With ωB97X-D3(BJ), we obtain for gaseous NbCl4(OtBu) (name: (tert-butoxo)tetrachloroniobium) a largest Cl-Nb-O angle of 112 degrees.